Simulation summary

| compound | space group | system | method | remark | result |
|---|---|---|---|---|---|
| WMo3S6Te2 | Imm2 | +3% biaxial strain in the (010) plane, other dimensions held | PET-OMAD-S+D3(BJ) (machine-learned potential) | - | energy difference ΔE with respect to the unstrained lattice 25.72 meV per atom; mean in-plane stress σ∥ (positive = tensile) 6.964 GPa |
| GeTi₃O₈ | R3m, No. 160 | (0001) biaxial strain, ε∥ = +3.6%, ε⊥ = 0 | rigid-ion Morse (force field) | - | energy difference ΔE with respect to the unstrained lattice 37.85 meV per atom; mean in-plane stress σ∥ (positive = tensile) 6.916 GPa |
| Mo₃WNb | Fmm2, No. 42 | (001) biaxial strain, ε∥ = +2%, ε⊥ = 0 | revPBE | doubtful | energy difference ΔE with respect to the unstrained lattice 22.11 meV per atom |
| In3GaPSb2As | Pmm2 | -3% uniaxial strain along [001], other dimensions held | PBE+D3 | - | energy difference ΔE with respect to the unstrained lattice 6.229 meV per atom; tension-positive uniaxial stress -2.232 GPa |
| ordered BaZr₀.₅Ti₀.₅O₃ | Amm2, No. 38 | -2% (100) biaxial strain | PET-MAD-S 1.6+D3(BJ) (machine-learned potential) | - | energy difference ΔE with respect to the unstrained lattice 9.535 meV per atom; mean in-plane stress σ∥ (positive = tensile) -5.717 GPa |
| OsV₆Ge | Pm3̄, No. 200 | +3% [110] uniaxial strain | MACE-MPA-0 (machine-learned potential) | - | energy difference ΔE with respect to the unstrained lattice 8.300 meV per atom; tension-positive uniaxial stress 6.692 GPa |
| Al₃Sc₂YN₆ | C2/m, No. 12 | +2% (001) biaxial strain | PET-OMAD-S (machine-learned potential) | - | energy difference ΔE with respect to the unstrained lattice 11.38 meV per atom; mean in-plane stress σ∥ (positive = tensile) 8.532 GPa |
| Li2ClI | R-3m | -3.6% biaxial strain in the (10-10) plane, other dimensions held | PET-MAD-S 1.6 (machine-learned potential) | - | energy difference ΔE with respect to the unstrained lattice 13.77 meV per atom; mean in-plane stress σ∥ (positive = tensile) -3.145 GPa |
| Au₂PdPt | P2/m, No. 10 | +1.5% [100] uniaxial strain, lateral dimensions fixed | EAM (force field) | - | energy difference ΔE with respect to the unstrained lattice 2.295 meV per atom; tension-positive uniaxial stress 3.005 GPa |
| ordered LuSc₀.₅In₀.₅N₂ | I4̄m2, No. 119 | (110) biaxial strain, ε∥ = -2.25%, ε⊥ = 0 | DFT-PBEsol | - | energy difference ΔE with respect to the unstrained lattice 20.62 meV per atom; mean in-plane stress σ∥ (positive = tensile) -11.76 GPa |
| cubic rubidium hexabromostannate(IV) | - | (110) biaxial strain, ε∥ = +1%, ε⊥ = 0 | PET-OMat-S+D3(BJ) (machine-learned potential) | - | energy difference ΔE with respect to the unstrained lattice 0.683 meV per atom; mean in-plane stress σ∥ (positive = tensile) 0.302 GPa |
| β-trisilicon tetranitride | - | +1.6% (112̄0) biaxial strain | PET-OMAD-S (machine-learned potential) | - | energy difference ΔE with respect to the unstrained lattice 7.304 meV per atom; mean in-plane stress σ∥ (positive = tensile) 6.867 GPa |
| Ga₂InAs₃ | I4̄m2, No. 119 | (001) biaxial strain, ε∥ = +2.4%, ε⊥ = 0 | DFT-PBEsol | - | energy difference ΔE with respect to the unstrained lattice 11.87 meV per atom; mean in-plane stress σ∥ (positive = tensile) 3.107 GPa |
| ordered Ba₀.₅Sr₀.₅TiO₃ | Fm3̄m, No. 225 | -1.5% (001) biaxial strain | MACE-MPA-0+D3(BJ) (machine-learned potential) | - | energy difference ΔE with respect to the unstrained lattice 6.454 meV per atom; mean in-plane stress σ∥ (positive = tensile) -5.706 GPa |
| ordered In₀.₅Ga₀.₅P₀.₇₅Sb₀.₂₅ | Amm2, No. 38 | (010) biaxial strain, ε∥ = +3%, ε⊥ = 0 | DFT-PBEsol | - | energy difference ΔE with respect to the unstrained lattice 19.33 meV per atom; mean in-plane stress σ∥ (positive = tensile) 3.999 GPa |
| lithium zinc antimonide (LiZnSb) | P6₃mc, No. 186 | +2.4% [010] uniaxial strain, lateral dimensions fixed | PET-OMat-S (machine-learned potential) | - | energy difference ΔE with respect to the unstrained lattice 2.838 meV per atom; tension-positive uniaxial stress 1.772 GPa |
| ordered ZnS₀.₅Se₀.₅ | P3m1, No. 156 | -1.2% (0001) biaxial strain | DFT (LDA) | - | energy difference ΔE with respect to the unstrained lattice 2.886 meV per atom; mean in-plane stress σ∥ (positive = tensile) -1.932 GPa |
| GaInO₃ II | - | -1.5% (112̄0) biaxial strain | PET-OMat-S (machine-learned potential) | - | energy difference ΔE with respect to the unstrained lattice 4.113 meV per atom; mean in-plane stress σ∥ (positive = tensile) -3.658 GPa |
| tetragonal SrTiO3 | I4/mcm | +2% uniaxial strain along [001] | DFT (LDA) | - | energy difference ΔE with respect to the unstrained lattice 4.030 meV per atom; tension-positive uniaxial stress 5.479 GPa |
| ordered W₀.₅Mo₀.₅ | Cmmm, No. 65 | (010) biaxial strain, ε∥ = +1.5%, ε⊥ = 0 | PW91 | doubtful | energy difference ΔE with respect to the unstrained lattice 13.68 meV per atom |
| ordered In₀.₅Ga₀.₅P₀.₅Sb₀.₅ | R3m, No. 160 | (0001) biaxial strain, ε∥ = +1.5%, ε⊥ = 0 | MACE-MPA-0 (machine-learned potential) | - | energy difference ΔE with respect to the unstrained lattice 5.110 meV per atom; mean in-plane stress σ∥ (positive = tensile) 1.883 GPa |
| ZB indium(III) phosphide | - | -1.5% [110] uniaxial strain, lateral dimensions fixed | SevenNet-0+D3(BJ) (machine-learned potential) | - | energy difference ΔE with respect to the unstrained lattice 1.829 meV per atom; tension-positive uniaxial stress -1.539 GPa |
| M'-yttrium orthotantalate | P2/c, No. 13 | (001) biaxial strain, ε∥ = -2.4%, ε⊥ = 0 | PET-MAD-S 1.6+D3(BJ) (machine-learned potential) | - | energy difference ΔE with respect to the unstrained lattice 17.17 meV per atom; mean in-plane stress σ∥ (positive = tensile) -10.10 GPa |
| ZrSiC₂ | Cm, No. 8 | -1% [001] uniaxial strain | DFT-PBE | - | energy difference ΔE with respect to the unstrained lattice 1.281 meV per atom; tension-positive uniaxial stress -3.259 GPa |